DFT results

Task: estimate the r2SCAN + Boltzmann transport with a constant mean free path result for Re₃Ge₇ (Cmcm, No. 63) (r2SCAN-optimized geometry with lattice parameters a < b < c) (remark: this method missed its lab check; so anisotropic that a polycrystal's value can lie far from the mean).
Answer: ordinary weak-field Hall coefficient at 295 K (negative if electron-like) (field along a) -39.5 ×10⁻¹⁰ m³/C, ordinary weak-field Hall coefficient at 295 K (negative if electron-like) (field along b) -5.71 ×10⁻¹⁰ m³/C, ordinary weak-field Hall coefficient at 295 K (negative if electron-like) (field along c) -2.66 ×10⁻¹⁰ m³/C and ordinary weak-field Hall coefficient at 295 K (negative if electron-like) (averaged over directions) -16.0 ×10⁻¹⁰ m³/C

Task: estimate the RPBE//r2SCAN+rVV10 result for the reaction MoO2Cl2 → MoOCl2* + O* (dissociative adsorption) on bare Ir(111) (1.02 nm² cell) (remark: not checked against measurements).
Answer: adsorption energy before reaction (negative if bound) 0.68 eV, reaction energy (from the separated reactants to the product) 0.51 eV and reaction energy (from the separated reactants to the product, at the best site found) 0.57 eV

Q: What does transition-state theory on HSE06-D3(BJ)//r2SCAN+rVV10 give for the reaction AsH2* + H* → AsH* + H2(g) (elimination from an adsorbed fragment; the group's H leaves with the other site's H) at two neighbouring rebonded atoms at a step's foot (Si-AsH2 and Si-H) on otherwise H-covered Si(001)-2×1 with rebonded SB steps (4.73 nm² cell) (remark: not checked against measurements; a spin crossing wasn't calculated)?
A: The log10 of the rate constant of crossing the barrier in s⁻¹ (400 °C) is -1.4, the log10 of the rate constant of crossing the barrier in s⁻¹ (600 °C) is 2.3, the log10 of the rate constant of crossing the barrier in s⁻¹ (800 °C) is 4.6 and the log10 of the rate constant of crossing the barrier in s⁻¹ (1000 °C) is 6.2.

Q: What does PW6B95-D3(BJ)//ωB97X-D3(BJ) give for the gas-phase silylation reaction In(CH₃)₃ + SiH₄ → In(SiH₃)(CH₃)₂ + CH₄ (remark: not checked against measurements)?
A: The activation enthalpy at 298 K (from separated reactants, singlet path) is 143.7 kJ/mol.